{"formula": "tetragonal strontium titanium oxide", "case": "Ru atom occupying a Ti lattice site (RuTi), net spin 2 μB at charge 0 and 1 μB at charge -1", "xc": "DD-r2SCAN", "remark": "depends on the cell's size; may include a distortion of the host itself; such values missed their lab check", "relaxation energy (charge 0, from the geometry of charge -1) [eV]": 0.82, "Huang Rhys factor (charge 0, from the geometry of charge -1)": 15, "effective phonon energy (charge 0, along the 0/-1 configuration coordinate) [meV]": 43, "relaxation energy (charge -1, from the geometry of charge 0) [eV]": 0.82, "Huang Rhys factor (charge -1, from the geometry of charge 0)": 15, "effective phonon energy (charge -1, along the 0/-1 configuration coordinate) [meV]": 44}
{"formula": "ordered Hf0.5Zr0.5O2", "sg": "Pc", "case": "Ag atom occupying a Hf lattice site (AgHf), net spin 0 μB at charge -1 and 1 μB at charge -2", "xc": "r2SCAN", "remark": "such values missed their lab check", "relaxation energy (charge -1, from the geometry of charge -2) [eV]": 0.81, "Huang Rhys factor (charge -1, from the geometry of charge -2)": 17, "effective phonon energy (charge -1, along the -1/-2 configuration coordinate) [meV]": 40, "relaxation energy (charge -2, from the geometry of charge -1) [eV]": 0.96, "Huang Rhys factor (charge -2, from the geometry of charge -1)": 20, "effective phonon energy (charge -2, along the -1/-2 configuration coordinate) [meV]": 40}
{"formula": "zincblende zinc(II) sulfide", "sg": "F-43m", "case": "vacancy on the S sublattice (VS), net spin 0 μB at charge 0 and 1 μB at charge -1", "xc": "HISS", "remark": "such values missed their lab check", "relaxation energy (charge 0, from the geometry of charge -1) [eV]": 0.91, "Huang Rhys factor (charge 0, from the geometry of charge -1)": 62, "effective phonon energy (charge 0, along the 0/-1 configuration coordinate) [meV]": 14, "effective phonon energy (charge -1, along the 0/-1 configuration coordinate) [meV]": 16, "emission width at 0 K (hole capture at charge -1) [eV]": 0.28}
{"formula": "beta-Si3N4", "sg": "P63/m", "case": "Hf on Si's site next to a vacancy of N, on the N site with 3 Si neighbours at a mean 1.73 Å, net spin 1 μB at charge +2 and 0 μB at charge +1", "xc": "DD-r2SCAN", "remark": "one charge is never the lowest (negative U); from an extrapolated curve; such values missed their lab check", "relaxation energy (charge +2, from the geometry of charge +1) [eV]": 1.37}
{"formula": "Si2N2O", "sg": "Cmc21", "case": "Mn on Si's site, net spin 3 μB at charge 0 and 4 μB at charge -1", "xc": "DD-r2SCAN", "remark": "such values missed their lab check", "relaxation energy (charge 0, from the geometry of charge -1) [eV]": 0.94, "Huang Rhys factor (charge 0, from the geometry of charge -1)": 15, "effective phonon energy (charge 0, along the 0/-1 configuration coordinate) [meV]": 54, "relaxation energy (charge -1, from the geometry of charge 0) [eV]": 1.06, "Huang Rhys factor (charge -1, from the geometry of charge 0)": 17, "effective phonon energy (charge -1, along the 0/-1 configuration coordinate) [meV]": 54}
{"formula": "zincblende Si0.5Ge0.5", "sg": "F-43m", "case": "C-H pair (C_Si–H_i), an ordered alloy, net spin 1 μB at charge 0 and 0 μB at charge -1, in a metastable form at charge -1", "xc": "r2SCAN", "remark": "the same atoms are lower as another defect; such values missed their lab check", "relaxation energy (charge 0, from the geometry of charge -1) [eV]": 0.18, "Huang Rhys factor (charge 0, from the geometry of charge -1)": 12, "effective phonon energy (charge 0, along the 0/-1 configuration coordinate) [meV]": 15, "relaxation energy (charge -1, from the geometry of charge 0) [eV]": 0.12, "Huang Rhys factor (charge -1, from the geometry of charge 0)": 8.7, "effective phonon energy (charge -1, along the 0/-1 configuration coordinate) [meV]": 14}
{"formula": "gallium(III) nitride", "case": "Fe-In pair (FeGa–InGa), net spin 4 μB at charge +1 and 5 μB at charge 0", "xc": "r2SCAN", "remark": "from an extrapolated curve; such values missed their lab check", "relaxation energy (charge +1, from the geometry of charge 0) [eV]": 0.29, "Huang Rhys factor (charge +1, from the geometry of charge 0)": 5.6}
{"formula": "zinc(II) oxide", "case": "S-vacancy pair (SO–VO), net spin 0 μB at charge +2 and 1 μB at charge +1, in a metastable form at charge +1", "xc": "HISS", "remark": "one charge is never the lowest (negative U); from an extrapolated curve; such values missed their lab check", "relaxation energy (charge +1, from the geometry of charge +2) [eV]": 1.25, "Huang Rhys factor (charge +1, from the geometry of charge +2)": 66}
{"formula": "alpha-aluminium oxide", "sg": "R-3c", "case": "Zn atom occupying an Al lattice site (ZnAl), net spin 1 μB at charge 0 and 0 μB at charge -1", "xc": "HSE06", "remark": "such values missed their lab check", "relaxation energy (charge 0, from the geometry of charge -1) [eV]": 0.78, "Huang Rhys factor (charge 0, from the geometry of charge -1)": 11, "effective phonon energy (charge 0, along the 0/-1 configuration coordinate) [meV]": 51, "relaxation energy (charge -1, from the geometry of charge 0) [eV]": 0.90, "Huang Rhys factor (charge -1, from the geometry of charge 0)": 13, "effective phonon energy (charge -1, along the 0/-1 configuration coordinate) [meV]": 56}
{"formula": "4H-silicon carbide", "case": "Mg-F pair (Mg_Si–F_i), on the hexagonal site of Si, net spin 0 μB at charge -1 and 1 μB at charge -2, in a metastable form at charge -1", "xc": "r2SCAN", "remark": "a lower electronic state was found; one charge is never the lowest (negative U); from an extrapolated curve; such values missed their lab check", "relaxation energy (charge -2, from the geometry of charge -1) [eV]": 5.90}
{"formula": "A-type lanthanum(III) oxide", "case": "C atom occupying a La lattice site (CLa), net spin 1 μB at charge -4 and 0 μB at charge -5", "xc": "DD-r2SCAN", "remark": "the same atoms are lower as another defect; an unsure charge correction; such values missed their lab check", "relaxation energy (charge -4, from the geometry of charge -5) [eV]": 1.05, "Huang Rhys factor (charge -4, from the geometry of charge -5)": 49, "effective phonon energy (charge -4, along the -4/-5 configuration coordinate) [meV]": 17, "relaxation energy (charge -5, from the geometry of charge -4) [eV]": 1.01, "Huang Rhys factor (charge -5, from the geometry of charge -4)": 36, "effective phonon energy (charge -5, along the -4/-5 configuration coordinate) [meV]": 22}
{"formula": "diamond cubic Si", "sg": "Fd-3m", "case": "Au on Si's site next to Bi on Si's site, net spin 0 μB at charge 0 and 1 μB at charge -1", "xc": "HISS", "remark": "the spin is unsure; such values missed their lab check", "relaxation energy (charge 0, from the geometry of charge -1) [eV]": 0.13, "Huang Rhys factor (charge 0, from the geometry of charge -1)": 9.0, "effective phonon energy (charge 0, along the 0/-1 configuration coordinate) [meV]": 15, "relaxation energy (charge -1, from the geometry of charge 0) [eV]": 0.13, "Huang Rhys factor (charge -1, from the geometry of charge 0)": 9.2, "effective phonon energy (charge -1, along the 0/-1 configuration coordinate) [meV]": 14}
{"formula": "monoclinic gallia", "case": "H-O pair (H_i–O_i), net spin 0 μB at charge +1 and 1 μB at charge 0", "xc": "HISS", "remark": "a lower electronic state was found; one charge is never the lowest (negative U); from an extrapolated curve; such values missed their lab check", "relaxation energy (charge 0, from the geometry of charge +1) [eV]": 5.96}
{"formula": "indium(III) phosphide", "case": "C atom occupying an In lattice site (CIn)", "xc": "r2SCAN+rVV10 with HSE06 band edges", "remark": "unreliable, as a larger cell changes the relaxation energy greatly; this method missed its lab check on levels", "relaxation energy (hole capture at charge 0) [eV]": 0.19}
{"formula": "monoclinic hafnium dioxide", "sg": "P21/c", "case": "Fe interstitial (Fe_i), net spin 3 μB at charge +3 and 4 μB at charge +2", "xc": "r2SCAN", "remark": "the spin is unsure; a lower electronic state was found; such values missed their lab check", "relaxation energy (charge +3, from the geometry of charge +2) [eV]": 1.17, "Huang Rhys factor (charge +3, from the geometry of charge +2)": 23, "effective phonon energy (charge +3, along the +3/+2 configuration coordinate) [meV]": 45, "relaxation energy (charge +2, from the geometry of charge +3) [eV]": 1.25, "Huang Rhys factor (charge +2, from the geometry of charge +3)": 27, "effective phonon energy (charge +2, along the +3/+2 configuration coordinate) [meV]": 41}
{"formula": "cubic diamond (carbon)", "case": "substitutional N (NC), net spin 1 μB at charge 0 and 0 μB at charge -1", "xc": "HSE06", "remark": "such values missed their lab check", "relaxation energy (charge 0, from the geometry of charge -1) [eV]": 0.31, "Huang Rhys factor (charge 0, from the geometry of charge -1)": 3.5, "effective phonon energy (charge 0, along the 0/-1 configuration coordinate) [meV]": 90, "relaxation energy (charge -1, from the geometry of charge 0) [eV]": 0.33, "Huang Rhys factor (charge -1, from the geometry of charge 0)": 3.7, "effective phonon energy (charge -1, along the 0/-1 configuration coordinate) [meV]": 90}